Compound	Space group	System	Functional	Remark	Result
InLuSb$_2$O$_8$	Cm	-	HSE06	-	calculated direct gap E$_g$,dir 3.643 eV
HfHgF$_6$	Fm$\bar{3}$m	-	GGA-PBEsol	-	VRH Poisson's ratio 0.405
AuAgCs$_4$PAs	Cm	-	rev-vdW-DF2	-	volume 35.8 A^3/atom
LiAgGa2S4	I-42m	-	vdW-DF2	-	formation enthalpy -0.89 eV/atom
Lu$_8$Si$_5$C	I$\bar{4}$	-	PET-OMat-S (machine-learned potential)	without LO-TO splitting	highest optical phonon frequency at Γ 388 cm⁻¹
Hf2PtS3Se3	P3m1	-	HISS	-	calculated direct gap E$_g$,dir 2.291 eV
VPb2I6	C2/m	-	N12	-	magnetic moment per atom 0.33 μ_B/atom
AlCd$_3$B$_8$	P6/mmm	-	GGA-PBEsol	without LO-TO splitting	highest optical phonon frequency at Γ 878 cm⁻¹
ScRbO$_2$	P4/nmm	3 GPa	LDA	-	average high-frequency dielectric constant 3.411; polarization-averaged long-wavelength refractive index 1.847; linear birefringence (e-ray index minus o-ray index) 0.061
PbRaLi$_2$Se$_4$	I$\bar{4}$2m	-	HISS	-	electron effective mass m* 0.42 m_e
In$_6$NP$_5$	P3m1	-	sX-LDA	-	calculated band-gap energy 0.00 eV
MgCdGe2As4	I-4	-	r²SCAN	without LO-TO splitting	highest optical phonon frequency at Γ 294 cm⁻¹
Sn$_2$RbCsO$_3$	R$\bar{3}$m	(10$\bar{1}$0) biaxial strain, ε = -0.8%	HISS	-	volume 24.3 A^3/atom
Pt$_2$BaB$_2$C	I4/mmm	-	r²SCAN	-	volume 14.2 A^3/atom
Al$_6$InN$_7$	R3m	[0001] axis strained uniaxially by +1%	r²SCAN+D3(BJ)	-	E(ε) − E(0) 1.445 meV/atom; longitudinal stress in uniaxial tension (+) or compression (−) 4.207 GPa
Ir4Ga3Si	P4/mmm	-	PET-OMat-S (machine-learned potential)	without LO-TO splitting	highest optical phonon frequency at Γ 408 cm⁻¹